{"compound": "cuprous oxide", "space_group": "Pn-3m, cubic", "method": "r2SCAN+rVV10", "total magnetic moment per atom [Bohr magnetons per atom]": 0.00}
{"compound": "Zr3AlGe2Si3", "space_group": "Cmcm, orthorhombic", "system": "(110) facet", "method": "DFT (r2SCAN)", "surface energy γ [J/m^2]": 1.64}
{"compound": "MgPt2O4(OH)2", "space_group": "P63/m, hexagonal", "method": "hybrid DFT (HSE06)", "theoretical E_g [eV]": 3.50}
{"compound": "Cu16Cd7PdSi8Te8S24", "space_group": "Cm, monoclinic", "method": "r2SCAN with spin-orbit coupling", "r2SCAN overall share of conduction-band-edge spins along a single axis [%]": 75, "valley splitting at the valence band maximum (r2SCAN) [meV]": 0.000}
{"compound": "Lu2W2O9", "space_group": "Cmc21, orthorhombic", "method": "DFT (r2SCAN)", "D_calc [g/cm³]": 8.70, "decomposition energy ΔE_d (compound minus competing phases) [meV per atom]": 57, "cohesive energy E_c [eV atom⁻¹]": 6.79}
{"compound": "Nb2Ni5Pd", "space_group": "P21/m, monoclinic", "method": "DFT (r2SCAN)", "ΔE_f [eV atom⁻¹]": -0.27}
{"compound": "VPt8", "space_group": "I4/mmm, tetragonal", "system": "(211) facet", "method": "DFT-PBEsol", "surface energy γ [J/m^2]": 2.33}
{"compound": "Zr3Sn2C2", "space_group": "R-3m, rhombohedral", "system": "(0001) facet", "method": "DFT (r2SCAN)", "surface energy γ [J/m^2]": 0.71}
{"compound": "Cs4Mg3Cd3Te8", "space_group": "I222, orthorhombic", "system": "Li_Mg center", "method": "r2SCAN+rVV10, against HSE06's band edges", "E_A − E_V [eV]": 0.71, "distance of the deepest charge transition level from the closer band edge [eV]": 0.71}
{"compound": "AgCuAl2Te4", "space_group": "I-4, tetragonal", "method": "HSE06+D3", "ΔE_f [eV atom⁻¹]": -0.39}
{"compound": "Ba2ZnGa2N4", "space_group": "P21/c, monoclinic", "method": "DFT (r2SCAN)", "bulk modulus B_0 [GPa]": 78}
{"compound": "MgAlSbTe", "space_group": "Pmn21, orthorhombic", "system": "Zn_Al center", "method": "the study of a defect (r2SCAN+rVV10, against HSE06's band edges, with one trapped carrier's self-interaction removed)", "defect formation energy at mid-gap under the most favorable growth conditions [eV]": 0.01}
{"compound": "WFeIr2", "space_group": "Cmcm, orthorhombic", "system": "(221) facet", "method": "DFT (r2SCAN)", "work function φ [eV]": 5.08}
{"compound": "Zr9N10", "space_group": "R-3m", "method": "DFT (r2SCAN)", "D_calc [g/cm³]": 6.98, "decomposition energy ΔE_d (compound minus competing phases) [meV per atom]": 116, "cohesive energy E_c [eV atom⁻¹]": 7.00, "total density of states (TDOS) at E_F [per eV per atom]": 0.12}
{"compound": "Ca2VWO6", "space_group": "P21/c, monoclinic", "method": "r2SCAN+U", "bulk modulus B_0 [GPa]": 158}
{"compound": "Na3Sn2GeP3", "space_group": "Cm", "method": "hybrid DFT (HSE06)", "theoretical smallest direct gap [eV]": 1.18}
{"compound": "barium platinate", "space_group": "Pbca, orthorhombic", "method": "r2SCAN, for its lowest face", "surface energy γ [J/m^2]": 0.54, "ionization potential of the surface [eV]": 3.52}
{"compound": "Mg6Zr21C26", "space_group": "Fm-3m, cubic", "method": "DFT (r2SCAN)", "total magnetic moment per atom [Bohr magnetons per atom]": 0.00}
{"compound": "Ca2ThBrF5", "space_group": "R-3m, rhombohedral", "method": "r2SCAN+rVV10", "total magnetic moment per atom [Bohr magnetons per atom]": 0.00}
{"compound": "NaCaZrNbO6", "space_group": "P21, monoclinic", "method": "DFT (r2SCAN)", "ΔE_f [eV atom⁻¹]": -3.18}
{"compound": "RbKAl2Ta2O6F6", "space_group": "Cm", "system": "interstitial He", "method": "DFT (r2SCAN)", "remark": "in a cell of 18 atoms", "binding energy for single-He insertion [eV]": -0.17, "V(host + one He atom) − V(host) [Å3]": 3.1}
{"compound": "copper(I) selenide", "space_group": "P43212, tetragonal", "method": "DFT (r2SCAN)", "D_calc [g/cm³]": 6.98, "decomposition energy ΔE_d (compound minus competing phases) [meV per atom]": 64, "cohesive energy E_c [eV atom⁻¹]": 3.53, "measured": "Cu2Se (berzelianite, Fm-3m): density 6.65 g/cm³; Cu2Se (phase not stated): cohesive energy 3.34 eV per atom (heats of formation)"}
{"compound": "Pb2Ta2O7", "space_group": "C2", "system": "(001) surface", "method": "DFT (r2SCAN)", "VBM depth below vacuum [eV]": 4.97}
{"compound": "NbV2Si", "space_group": "P42/mmc, tetragonal", "system": "(102) facet", "method": "DFT (r2SCAN)", "surface energy γ [J/m^2]": 2.18}
{"compound": "HfTiNbSnB5", "space_group": "P-6m2", "method": "DFT (r2SCAN)", "bulk modulus B_0 [GPa]": 196}
{"compound": "K3BiTe3", "space_group": "P213", "system": "(201) surface", "method": "r2SCAN+rVV10", "surface energy γ [J/m^2]": 0.36}
{"compound": "Na7CaSi8O7N9", "space_group": "P1, triclinic", "method": "r2SCAN+rVV10", "ΔE_f [eV atom⁻¹]": -1.89}
{"compound": "Sc2Fe2RuAl", "space_group": "Cmcm", "system": "(023) surface", "method": "DFT (r2SCAN)", "surface energy γ [J/m^2]": 1.94}
{"compound": "Y6Hf5N9", "space_group": "R-3m, rhombohedral", "system": "dilute O impurity", "method": "DFT (r2SCAN)", "solution energy of O on the N site [eV]": -7.10, "enthalpy of solution of O substituting for N at the solubility limit [eV]": -0.49, "change in supercell volume on replacing one nitrogen atom with oxygen [Å3]": -2.1}
{"compound": "Cu2ZnGeTe4", "space_group": "I-42m, tetragonal", "method": "r2SCAN+rVV10", "average volume per atom [Å³/atom]": 26.8}
{"compound": "MgFeAl2Cr2O8", "space_group": "Imm2, orthorhombic", "method": "DFT (r2SCAN)", "G [GPa]": 85, "Young modulus [GPa]": 224}
{"compound": "pyrochlore lutetium titanate", "space_group": "Fd-3m, cubic", "system": "(210) facet", "method": "DFT (r2SCAN)", "surface energy γ [J/m^2]": 1.64}